Formula, Symmetry, System, Theory, Result
HfSi5C6, P3m1, -, GLLB-SC, hole effective mass (harmonic mean over directions) 0.717 m_0
SnSi2O6, C222, pressure: 12 GPa, LDA, m_e* 0.47 m_0